DFT results

[r²SCAN+U shifted to the HSE06 gap] trigonal AcCrMoO6 in P312: ordinary-ray index of refraction at a wavelength of 589 nm = 2.37, refractive index for 589 nm light polarised parallel to the c-axis = 2.24
[r²SCAN+rVV10 shifted to the HSE06 gap] triclinic LiNp3Rb2S8 in P1: principal refractive index at 589 nm (28° from b) = 2.02, refractive index (589 nm, nearly ⊥ ab plane) = 2.18, 589 nm refractive index along an indicatrix axis inclined at 3° to a = 2.81
[r²SCAN+rVV10 shifted to the HSE06 gap] rhombohedral Cl6HgNa2Sn in R3: ordinary-ray index of refraction at a wavelength of 589 nm = 2.10, refractive index for 589 nm light polarised parallel to the c-axis = 2.11
[r²SCAN+rVV10 shifted to the HSE06 gap] monoclinic Cl6Cs3La in C2/c: n at 589 nm along the indicatrix axis 11° from the crystallographic c axis = 1.66, b-axis refractive index at 589 nm = 1.67, 589 nm refractive index along an indicatrix axis inclined at 20° to a = 1.67
[r²SCAN shifted to the HSE06 gap] Cd3(PO4)2 in P21/c: refractive index (589 nm, nearly ⊥ ab plane) = 1.72, 589 nm refractive index along an indicatrix axis inclined at 4° to a = 1.73, b-axis refractive index at 589 nm = 1.75
[r²SCAN+rVV10 shifted to the HSE06 gap] triclinic C16H15BrN2OS2 in P-1: n at 589 nm along the indicatrix axis 29° from the crystallographic c axis = 1.68, principal refractive index at 589 nm (41° from b) = 2.10, 589 nm refractive index along an indicatrix axis inclined at 37° to a = 2.34
[r²SCAN+rVV10 shifted to the HSE06 gap] NaCaGeBr5 in C2/c: b-axis refractive index at 589 nm = 1.96, n at 589 nm along the indicatrix axis 16° from the crystallographic c axis = 1.96, 589 nm refractive index along an indicatrix axis inclined at 39° to a = 2.08
[r²SCAN+rVV10 shifted to the HSE06 gap] tetragonal Cd2GaNaTe4 in I-42m: ordinary-ray index of refraction at a wavelength of 589 nm = 3.02, refractive index for 589 nm light polarised parallel to the c-axis = 2.96
[r²SCAN+rVV10 shifted to the HSE06 gap] C3H10N2O2 in Pna21: index of refraction for a-polarized light (589 nm) = 1.55, b-axis refractive index at 589 nm = 1.47, refractive index for 589 nm light polarised parallel to the c-axis = 1.57
[r²SCAN shifted to the HSE06 gap+SOC] orthorhombic dicalcium plumbide in Pnma: index of refraction for a-polarized light (589 nm) = 3.73, b-axis refractive index at 589 nm = 3.80, refractive index for 589 nm light polarised parallel to the c-axis = 4.03
[r²SCAN+U shifted to the HSE06 gap] triclinic F6InLi2V in P1: principal refractive index at 589 nm (44° from b) = 1.60, principal refractive index at 589 nm (54° from b) = 1.63, n at 589 nm along the indicatrix axis 24° from the crystallographic c axis = 1.64
[r²SCAN shifted to the HSE06 gap] monoclinic Ba2GdO6Pa in C2/m: b-axis refractive index at 589 nm = 1.96, refractive index n at 589 nm for polarisation normal to (100) = 1.97, refractive index for 589 nm light polarised parallel to the c-axis = 1.99